{"formula": "BiLiNa2", "sg": "P63/mmc", "xc": "the RPA on formation and cohesion (on PBEsol's orbitals)", "RPA cohesive energy [eV per atom]": 2.04, "E_f (RPA) [eV per atom]": -0.54}
{"formula": "Co3Hf2Si4", "sg": "Cmce", "xc": "r2SCAN", "cell volume per atom [Å³ per atom]": 13.0}
{"formula": "RuTi2W5", "sg": "P4/mmm", "xc": "r2SCAN", "bulk modulus B0 [GPa]": 262}
{"formula": "In3Ni2Sr", "sg": "P6/mmm", "xc": "PBE", "formation energy [eV per atom]": -0.20}
{"formula": "Cr4CuMn3O12", "sg": "Imm2", "xc": "r2SCAN", "theoretical E_gap [eV]": 0.00}
{"formula": "HfIr", "sg": "P4/mmm", "xc": "r2SCAN", "calculated density [g/cm³]": 17.83, "signed distance to the hull of all other phases (positive above) [meV atom⁻¹]": 97, "E_coh per atom [eV per atom]": 7.70, "DOS at EF [per eV per atom]": 0.74}
{"formula": "Br2Cl4Mo", "sg": "C2/m", "xc": "HSEsol", "cell volume per atom [Å³ per atom]": 27.6}
{"formula": "Co2BeSi", "sg": "Fm-3m", "xc": "PBEsol, at 300 K with vibrations", "vibrationally corrected PBEsol equilibrium volume at 300 K [Å³ per atom]": 9.44}